compound  system  theory  remark  ¹⁷O quadrupolar coupling constant C_Q [MHz]
amorphous InGaZnO4 of low density (4.75 g/cm³)  O atom (bonded to 1 In, 1 Ga and 1 Zn; 3.63 Å from the defect) at interstitial H (charge +1; as a hydroxyl; nearest metals Ga at 2.4 Å, Zn at 2.6 Å, Ga at 3.2 Å, In at 3.2 Å and Ga at 3.4 Å)  HSE06 on r²SCAN geometries  such values missed their lab check; a learned potential made the glass; includes a lasting rearrangement of the glass  -2.99